* NaBaVF6 (P312), (0001) biaxial strain, ε = -1%: HSE ε_zz (z normal to the (0001) plane) 1.205 %
* BaLa2Ir (R-3m), (0001) biaxial strain, ε = +0.5%: r²SCAN ε_zz (z normal to the (0001) plane) -0.306 %
* InMgSb (R3m), (0001) biaxial strain, ε = -3.6%: r²SCAN ε_zz (z normal to the (0001) plane) 4.146 %
* ordered SnTaS0.5Se3.5 (P3m1), (0001) biaxial strain, ε = -1.6%: r2SCAN+D3(BJ) ε_zz (z normal to the (0001) plane) 0.935 %
* Mn3GaVSe8 (R3m), +1% biaxial strain in the (0001) plane: GGA-PBEsol (remark: doubtful) ε_zz (z normal to the (0001) plane) -0.157 %
* LuNi3Si2 (P6/mmm), +1% biaxial strain in the (0001) plane: r²SCAN ε_zz (z normal to the (0001) plane) -0.602 %
* ZrTiSe2H2Br2 (R3m), -2.25% biaxial strain in the (0001) plane: HSE06+D3 ε_zz (z normal to the (0001) plane) 0.746 %
* Ga4AlN2As3 (R3m), (0001) biaxial strain, ε = -1%: r²SCAN ε_zz (z normal to the (0001) plane) 0.488 %